- Si5CSn4 [R3m, No. 160], under biaxial strain of +1% in the (11-20) plane: PET-OMAD-S (machine-learned potential) energy relative to the unstrained structure 2.127 meV/atom, ⟨σ∥⟩ (tension positive) 1.424 GPa
- VNbLi2S4 [P-6m2, No. 187]: TM (remark: doubtful: the cell isn't fully relaxed) orientationally averaged effective hole mass (harmonic average) 0.855 m_0
- Ru3NiPt2 [R3m, No. 160]: r2SCAN+rVV10 calculated electronic band gap 0.00 eV
- Ge6Se5Te [C2/m, No. 12], +1% [010] uniaxial strain, lateral dimensions fixed: PBEsol energy relative to the unstrained structure 0.691 meV/atom, uniaxial stress σ (positive in tension) 1.193 GPa